HSE06 hybrid DFT gives a Mo dopant on a Si site (Mo$_{Si}$) in 4H-SiC (4H, Si(k) site, charge state +1, 1 unpaired electron) (remark: rough, as its electronic state depends on the k-points) a distance from Mo to C (the nearest C) of 1.97 Å, a distance from Mo to C (the 2nd to 3rd nearest C) of 1.98 Å and a distance from Mo to C (the 4th nearest C) of 2.01 Å.